Computed values

formula; space group; method; result
rhombohedral ordered Mg0.2Cd0.8Se0.4Te0.6; R3m, No. 160; DFT (PBEsol); bulk modulus B 43 GPa
HfTiS4; Imma; DFT (r2SCAN); ΔH_f -1.65 eV atom⁻¹